Simulation summary

GGA-PBEsol predicts that AgMnAlTe3 (P1) has a mean electron mass of 0.83 electron masses.
GGA-PBEsol predicts that silver dithionate (P21/m) has a mean electron mass of 1.06 electron masses.
r²SCAN predicts that Na3TaSe2S2 (Fmm2) has a mean electron mass of 1.10 electron masses.
GGA-PBEsol gives Ba4AsCl5 (Immm) (remark: doubtful) a mean electron mass of 0.49 electron masses.
r²SCAN gives Cs2RbKI4 (Cmmm) a mean electron mass of 0.36 electron masses.
r²SCAN gives KLuPo2 (P63/mmc) a mean electron mass of 0.46 electron masses.
GGA-PBEsol predicts that Al3GaAs2Sb2 (C2) has a mean electron mass of 0.16 electron masses.
DFT-LDA gives InGaAl2Sb4 (P-4m2) (remark: doubtful: the gap is so narrow that the bands may be inverted) a mean electron mass of 0.02 electron masses.
MS0 gives ScGaCO (P63mc) a mean electron mass of 0.81 electron masses.
AK13 gives InGa3AlSb5 (R3m) a mean electron mass of 0.04 electron masses.
WC+SOC predicts that Ba2CdH6 (P-3m1) has a mean electron mass of 0.35 electron masses.
HSE predicts that KRhSe2 (R-3m) has a mean electron mass of 0.31 electron masses.
r²SCAN predicts that GaAlSe2 (Pnma) has a mean electron mass of 0.43 electron masses.
r²SCAN gives BiSbV2O8 (P2) a mean electron mass of 1.27 electron masses.
TASK predicts that Mg2Zn2STe2Se (Pm) has a mean electron mass of 0.24 electron masses.
DFT-LDA gives KCsLiVTe4 (I-4) a mean electron mass of 1.06 electron masses.